Ba3Y4O9 [R32], (0001) surface, ending in Y over 3 O, from the bulk band edges | r²SCAN | ionization energy 2.2 eV
α-quartz SiO2 [P3221], Ge on Si's site next to Ge on Si's site | HSE06 (remark: Ge_Si–Ge_Si(-2) has rearranged away from the named sites; some electrons of Ge_Si–Ge_Si(-2) may be the host's own; the host may rearrange around Ge_Si–Ge_Si(-2); shallow levels aren't counted) | lowest stable charge -2 e
MgCd3O4 (magnesium cadmium oxide) [Pmmm], H interstitial (H_i) | DD-RSH-CAM | transition level above valence band (+1/0) 2.08 eV | transition level below conduction band (+1/0) 0.00 eV
intermetallic Sc8CoCu2 [C2/m], (010) facet, terminated by Sc8CoCu2 over Sc8CoCu2 | r²SCAN | work function 3.5 eV
TiP2S6 [Fdd2], (100) facet, terminated by half a layer of S over S, P, half a layer of S and Ti | r²SCAN | empty surface states below conduction bottom 0.12 eV | tensile surface stress averaged over directions 0.2 N/m
ZnGaON [Pca21], (100) facet, terminated by ZnGaON over ZnGaON | r²SCAN | outer atoms move out from slab middle (O) -0.09 Å | outer atoms move out from slab middle (Zn) -0.30 Å | outer atoms move out from slab middle (Ga) -0.30 Å | outer atoms move out from slab middle (N) 0.03 Å
Nb2OF8 [P2/c], self-trapped electron | r2SCAN+rVV10 | trapping energy 0.87 eV | level below conduction band 2.07 eV | distortion energy 1.20 eV
HfO2 [Pca21], F on O's site next to Sc on Hf's site | r²SCAN | binding energy (positive if they attract) (F_O(+1) + Sc_Hf(0) → F_O–Sc_Hf(+1)) 0.29 eV | binding energy (positive if they attract) (F_O(+1) + Sc_Hf(-1) → F_O–Sc_Hf(0)) 0.49 eV | binding energy (positive if they attract) (F_O(-1) + Sc_Hf(-1) → F_O–Sc_Hf(-2)) 0.24 eV
CaPdSi [P21/c], dilute Co solute | r²SCAN (remark: it replaces Pd; with a chemical potential of -1.19 eV for the replaced atom) | heat of solution from its element 0.22 eV
CdSnF6 [R-3], interstitial F | r2SCAN with HSE06 band edges | zero phonon line (electron capture at charge 0) 3.85 eV | relaxation energy (electron capture at charge 0) 2.75 eV | mean phonon energy (electron capture at charge 0) 47 meV | lower bound on the Huang Rhys factor (electron capture at charge 0) 59.0 | classical barrier to nonradiative capture (electron capture at charge 0) 0.11 eV | emission peak if radiative (electron capture at charge 0) 1.11 eV
FeAs4 [C2221], S on As's site, site 8c at 0.22 0.48 0.7, in the growth that favours it most | r2SCAN with HSE06 band edges | formation energy with Fermi level at valence band top (charge +1) 0.14 eV | formation energy with Fermi level at valence band top (charge 0) 1.54 eV
MgSiAsP [Cc], neutral Mg vacancy (V_Mg), Mg-rich limit | r²SCAN | formation energy 4.0 eV
delta-tungsten(VI) oxide, Sb substituting for W (Sb_W), Wyck. 2i, x/a = 0.25, y/b = 0.53, z/c = 0.72 | r2SCAN with HSE06 band edges | zero phonon line (electron capture at charge 0) 2.08 eV | relaxation energy (electron capture at charge 0) 1.11 eV | mean phonon energy (electron capture at charge 0) 53 meV | lower bound on the Huang Rhys factor (electron capture at charge 0) 21.2 | classical barrier to nonradiative capture (electron capture at charge 0) 0.21 eV | emission peak if radiative (electron capture at charge 0) 0.96 eV
intermetallic PtCu3 [Pm-3m], (111) facet, terminated by PtCu3 over PtCu3 | r²SCAN | tensile surface stress averaged over directions 2.1 N/m
Ca3Ag2Zn [P4/mmm], (100) surface, ending in half a plane of Ag2Zn over 3 Ca | r²SCAN | tensile surface stress averaged over directions 0.2 N/m
Fe2Co3Ge (iron cobalt germanide) [P-3m1], (0001) facet, terminated by half a layer of Ge over Co | r²SCAN | tensile surface stress averaged over directions 2.1 N/m
FeVO4 (ferric vanadate) [Cmcm], (011) facet, terminated by 3 O over O, from the bulk band edges | r2SCAN+U | electron affinity 5.9 eV
intermetallic Mn2Al3 [P4132], dilute limit of Ta doping | r²SCAN (remark: it replaces Al) | heat of solution at saturation 0.93 eV | change of volume 4.7 Å³ per solute atom
NbRuB (niobium ruthenium boride) [Pmma], neutral B vacancy (V_B), 2e site (0.25, 0, 0.55), under B-rich conditions | r²SCAN | unrelaxed formation energy 1.28 eV | change of net moment 0.0 μB
zircon (ZrSiO4), N-N pair (N_O–N_O) | HSE06 | binding energy (positive if they attract) (Fermi level at mid-gap) -0.08 eV | binding energy (positive if they attract) (Fermi level at the host's own trapped electron's level) -0.34 eV | binding energy (positive if they attract) (between neutral defects) 1.42 eV
anti-K2NiF4-type Ba4Sb2O, (103) facet, terminated by half a layer of Ba over Sb, from the bulk band edges | r2SCAN+rVV10 | electron affinity 1.1 eV
LaNbO3(TeO3) [P-1], neutral Nb vacancy (V_Nb), Nb-rich chemical potentials, position 2i, (x, y, z) = (0.32, 0.04, 0.8) | r²SCAN | unrelaxed formation energy 18.88 eV | change of net moment 1 μB
BaZn2(BO3)2 [P212121], (001) surface, ending in half a plane of O over Ba, B, O, Zn, 3 O, Zn, BO, BO, Zn, 3 O, Zn, O, B, Ba, 2 O and Ba, from the bulk band edges | r²SCAN | ionization energy 5.6 eV
Ba2Si3O8 [P21], (001) surface, ending in O over Ba | r²SCAN | outer atoms move out from slab middle (O) -0.11 Å